First-principles data

Compound; Symmetry; System; Method; Formation energy [eV/atom]; expt.
double perovskite Ba2CaMoO6; -; -; r2SCAN meta-GGA; -2.95; -
Ba2LuF7; P-1; -; r2SCAN meta-GGA; -4.27; -
K2CuAs; Cmcm; -; r2SCAN meta-GGA; -0.46; -
Mg3Co4Ge4; I4/mmm; -; r2SCAN meta-GGA; -0.16; -
GdCrC2; P63/mmc; -; r2SCAN meta-GGA; -0.21; -
TlSeO3F; P-1; -; r2SCAN+rVV10; -1.06; -
Na2Au3Cd14; R-3m; -; DFT (PBE); -0.13; -
VAs; Cmcm; -; r2SCAN meta-GGA; -0.66; -
Ca2AuC2; C2/m; -; DFT (PBE); -0.23; -
Cs3Ag2Cl5; P-4m2; -; r2SCAN+rVV10; -1.65; -
Ra3MoO6; P-1; -; r2SCAN meta-GGA; -2.67; -
MoZn3; Pm-3m; -; r2SCAN meta-GGA; -0.08; -
FePd2Cu; I4/mmm; -; r2SCAN meta-GGA; -0.17; -
CsNb3Te3; P21/m; no spin; r2SCAN+rVV10; -0.71; -
vanadium dioxide; I4/m; -; r2SCAN+U; -2.45; V2O4 (P21/c): formation enthalpy -342 kcal/mol (298 K)
TlAuS2; P4/mbm; -; DFT (PBEsol); -0.17; -
Ta2WRu5B2; P4/mbm; -; r2SCAN meta-GGA; -0.45; -
rubidium auride oxide; R-3c; -; r2SCAN meta-GGA; -0.75; -
Na8Li25F33; I4/mmm; -; r2SCAN+rVV10; -3.11; -
B3O4F; P21; -; r2SCAN meta-GGA; -2.60; -
LiZnBO3; Cc; -; HSE06 hybrid DFT; -2.18; -
YScSbF; I4/mmm; -; r2SCAN+rVV10; -2.09; -
SmScSb; I4/mmm; -; DFT (PBE); -0.87; -
Sr2FeSbO6; C2/m; -; r2SCAN meta-GGA; -2.39; -